First-principles data

crystal; symmetry; functional; optical reflectivity R at 450 nm [%]; optical reflectivity R at 550 nm [%]; optical reflectivity R at 633 nm [%]; optical reflectivity R at 650 nm [%]
RbZn3F9; P6/mmm; r2SCAN; 28; 33; 26; 27
CrCuAl2; P4/mmm; r2SCAN; 47; 49; 52; 53
Ca2YSnO; P4/mmm, tetragonal; r2SCAN; 40; 33; 26; 27
Y2MgTe3; R-3c; r2SCAN+rVV10; 24; 14; 28; 30
BaSn4; I4/mmm, tetragonal; r2SCAN; 65; 63; 59; 58
Sc2Ir2Ga3Ge; Cm, monoclinic; r2SCAN; 46; 48; 56; 57
Co2Pd4As3; Amm2, orthorhombic; r2SCAN; 52; 53; 53; 53
La3Mg4In4; Immm; r2SCAN; 59; 62; 61; 61
La2MgGa7; P-4m2; r2SCAN; 61; 60; 59; 59
Y2Au3Al4Si2; Cmmm, orthorhombic; r2SCAN; 43; 47; 53; 55
Ca5Cu2Ga; I4/mcm, tetragonal; r2SCAN; 62; 64; 65; 65
Sr3Bi4; Cmcm, orthorhombic; r2SCAN+rVV10; 48; 51; 51; 50
Ni2TiGa; P63/mmc, hexagonal; r2SCAN; 46; 50; 52; 53
YNi2Sn2; C2/m, monoclinic; r2SCAN; 45; 42; 42; 43
Y5MgPd6; Immm, orthorhombic; r2SCAN; 33; 49; 68; 69
Cu2Au6Ge; C2/m; r2SCAN; 57; 63; 72; 74
Y6P5F; C2/m, monoclinic; r2SCAN; 32; 31; 24; 22
BaRhIn; P213; r2SCAN; 44; 51; 54; 55
Ti2AgN; Cmcm; r2SCAN; 50; 53; 55; 56
Hf5ZnIn4; P4/mmm, tetragonal; r2SCAN; 45; 48; 48; 47
Mg6Ga5Ge; Cmmm, orthorhombic; r2SCAN; 70; 69; 72; 72
CoSnS; Pmn21, orthorhombic; r2SCAN; 45; 53; 49; 49
La5Ir2Ge; I4/mcm, tetragonal; r2SCAN; 52; 53; 53; 53
CoPt6Cu; Fm-3m; r2SCAN; 67; 70; 73; 74